Calculations on ZnMgSi₂N₄ (#7) (+2.4% strain along the [010] axis, no transverse cell relaxation) with DFT (PBEsol) yield a mean nearest-neighbour distance of 1.835 Å, a shortest center-to-vertex distance in the N coordination polyhedron of 1.749 Å and a longest N bond length in the first coordination shell of 1.788 Å.